Calculated properties

[r2SCAN+rVV10] Cs2TeI6 in Fm-3m, #225: shear modulus = 7 GPa, Young's modulus = 19 GPa
[r2SCAN+rVV10] Sb(BO3)(TeO3) in P3, #143: shear modulus = 48 GPa, Young's modulus = 118 GPa
[r2SCAN] intermetallic OsIrAl2 in Fm-3m, #225: shear modulus = 145 GPa, Young's modulus = 365 GPa
[r2SCAN] Rb2SrBeI4Br2 in Cmc21, #36: shear modulus = 4 GPa, Young's modulus = 10 GPa
[r2SCAN] lutetium molybdenum oxide (Lu2MoO6) in P2/c, #13: shear modulus = 80 GPa, Young's modulus = 207 GPa
[PBEsol] intermetallic Sr4Ga10Sn13 in I-43m, #217: shear modulus = 7 GPa, Young's modulus = 19 GPa
[r2SCAN] Sc4Ge2O4Te in I4/mmm: shear modulus = 49 GPa, Young's modulus = 126 GPa
[r2SCAN+rVV10] Cs3AgZnGaSb3 in P-6: shear modulus = 18 GPa, Young's modulus = 45 GPa